Compound & Symmetry & System & Functional & Result \\
\hline
Ge2STe & Cc & neutral point defect Te(i), 32-atom host supercell & DFT (PBEsol) & largest shift of a host atom 1.536 Å \\
Sc5As4S & I4/m & P substituting for As, 1 in 16 & DFT (r2SCAN) & substitution energy -0.22 eV \\